Simulation summary

compound & symmetry & theory & result \\
\hline
RuPt & Pm-3m & r2SCAN-L & electronic DOS in a window of about ±0.2 eV centered on the Fermi energy 1.461 states/eV per atom; average Fermi velocity 3.948 10⁵ m/s \\
Ta2TiWCo8 & P-4m2, no. 115 & N12 & reflectivity at 589 nm 59.79 %; index of refraction n for 589 nm light 3.110; 589 nm extinction coefficient 3.747; index of refraction n for 193 nm light 0.839; 193 nm extinction coefficient 2.407 \\